Formula	Case	Theory	Shortest P-F distance [Å]
gaseous PF5⁺	doublet, in loosely held pieces, cation of: phosphorus pentafluoride	ωB97X-D3(BJ)	1.486